Q: What does r²SCAN+rVV10 give for a surface Al atom (bonded to 6 Al, and to N of the adsorbate; 0.7 Å above the adsorbate-free surface's top heavy atom) beside intact adsorbed SiMe2(NMe2)2 on uncovered (111) face of aluminum (adsorption density 0.91 nm⁻²)?
A: The smallest bond length d(Al–Al) is 2.87 Å, the largest bond length d(Al–Al) is 2.92 Å and the distance from surface Al to the bonded N atom of the adsorbate is 2.18 Å.